DFT results

BEEF-vdW on rev-vdW-DF2 geometries run on bare Cu(100) surface, ordered monolayer of the phosphonic acid C8H19O3P (R-PO(OH)2 → RPO3H* + ½ H2, R = octyl), 5.26 molecules per nm², 2 per cell (remark: not checked against measurements) finished: bare-substrate work function = 4.74 eV